## NiNO2F6 in Cmmm, under an applied pressure of 1.5 GPa
PBEsol+SOC results
magnetic moment: 0.10 μB/atom

## Ti6SeO5 in P-62m
HSE06 results
incompressibility: 223 GPa

## molybdenum vanadium carbide (MoV2C2) in R-3m
r²SCAN results
crystal density: 6.874 g/cc
average distance from each atom to its closest neighbor: 2.033 Å
unit-cell parameter a: 2.987 Å
c lattice constant: 20.81 Å
average distance from the Mo site to its 6 nearest neighbors: 2.190 Å

## ordered In0.25Ga0.25Al0.5P in Pmm2
PET-MAD-S 1.6 (machine-learned potential) results
average volume per atom: 21.6 Å3/atom

## InCdVBr6 in P312, on the lattice of InMnVBr6
GGA-PBEsol results
density of states within about 0.2 eV of the Fermi energy: 0.618 states/eV per atom
electron spin polarization in an energy window around EF: 98.75 %
maximum site-projected spin moment: 1.942 Bohr magnetons

## gallium aluminum phosphide (GaAl2P3) in I-4m2
DD-PBE0 results
calculated energy gap: 2.15 eV

## zirconium nickel silicide (ZrNi2Si2) in I4/mmm, biaxial ε∥ = -1.2%, (001) plane
SevenNet-l3i5 (machine-learned potential) results
minimum optical phonon frequency ω_min at the Γ point (imaginary modes negative): 142.2 1/cm

## W3Te4S2 in P1
r²SCAN+rVV10 results
crystal density: 8.776 g/cc
average distance from each atom to its closest neighbor: 2.545 Å
unit-cell parameter a: 5.887 Å
unit-cell edge length b: 5.901 Å
c lattice constant: 7.263 Å
mean S–neighbor distance (3 nearest neighbors): 2.402 Å